Calculated properties

With r2SCAN on r2SCAN+rVV10 geometries, we obtain for a free-standing (-111) slab of monoclinic (P21/c) HfO₂ with 3 cation layers (4 H₂O(ads) per side per cell, cell area 44 Å²) (remark: not checked against measurements; some molecules are loosely bound and turn easily; sensitive to the arrangement of H) an absolute electrostatic potential energy difference between the vacuum regions on either side of the slab of 0.03 eV.
With r2SCAN on r2SCAN+rVV10 geometries, we obtain for a free-standing (001) slab of monoclinic (P21/c) ZrO₂ with 6 cation layers (after replacement of 1 O with 1 NH per 27 Å² on each of the two surfaces) (remark: not checked against measurements; sensitive to the arrangement of H) an absolute electrostatic potential energy difference between the vacuum regions on either side of the slab of 0.00 eV.